* BaLaYHfO6 in P21: DFT-r2SCAN E_form -3.7 eV atom⁻¹